Computed values

With PBEsol, we obtain for AuAg2Sn (Fm-3m, no. 225) a formation energy per atom of -0.01 eV per atom.
With PBEsol, we obtain for ordered CdSe0.25Te0.75 (Cm, no. 8) (Cm-type order, 46% pairs of dissimilar atoms) a formation energy per atom of -0.41 eV per atom.
Calculations on TaNbV2O10 (P4, no. 75) with PBE (remark: doubtful: it includes the strain energy of another functional's geometry) yield a formation energy per atom of -2.52 eV per atom.
With PBEsol, we obtain for TaNbW2O8 (Pm, no. 6) a formation energy per atom of -2.27 eV per atom.